Calculated properties

| Formula | Space group | Theory | Remark | Result | experiment |
|---|---|---|---|---|---|
| wolframite-type scandium tantalate | - | DFT (PBE) | - | density 6.761 g/cm³; mean distance to the nearest neighbour 1.962 Å; lattice constant a 4.828 Å; lattice constant b 5.740 Å; lattice constant c 5.140 Å; β of the conventional cell 91.37 ° | - |
| HfRu5N6 | P-6m2 | DFT (r2SCAN) | - | density 7.876 g/cm³; mean distance to the nearest neighbour 1.971 Å; lattice constant a 3.217 Å; lattice constant c 18.07 Å; mean distance from the Ru site to its 6 nearest neighbours 2.452 Å | - |
| Ga2TeSe | R3m | PBE+D3(BJ) | doubtful | density 5.268 g/cm³ | - |
| full-Heusler MnCo$_{2}$Sb | - | DFT (PBEsol) | - | density 9.390 g/cm³; mean distance to the nearest neighbour 2.567 Å; lattice constant a 5.928 Å; mean distance from the Co site to its 8 nearest neighbours 2.567 Å | - |
| monoclinic Al1 Ga2 P3 | #9 | DFT (PBEsol) | - | density 3.550 g/cm³; mean distance to the nearest neighbour 2.357 Å; lattice constant a 6.673 Å; lattice constant b 11.56 Å; lattice constant c 6.673 Å; β of the conventional cell 109.5 ° | - |
| orthorhombic B1 Ga1 N1 P1 | #38 | r2SCAN+rVV10 | - | density 3.321 g/cm³; mean distance to the nearest neighbour 1.787 Å; lattice constant a 6.966 Å; lattice constant b 3.203 Å; lattice constant c 16.88 Å; mean distance from the Ga site to its first shell of neighbours 1.767 Å | - |
| tetragonal SnSe (tin monoselenide) | #129 | rev-vdW-DF2 | - | density 5.964 g/cm³; mean distance to the nearest neighbour 2.892 Å; lattice constant a 5.145 Å; lattice constant c 4.158 Å; mean distance from the Se site to its 4 nearest neighbours 2.892 Å | SnSe (orthorhombic, Pnma): density = 6.18 g/cm³ |
| GeSn2N4 | P21/m | DFT (PBEsol) | - | density 5.732 g/cm³; mean distance to the nearest neighbour 1.922 Å; lattice constant a 8.519 Å; lattice constant b 3.308 Å; lattice constant c 8.606 Å; β of the conventional cell 119.0 ° | - |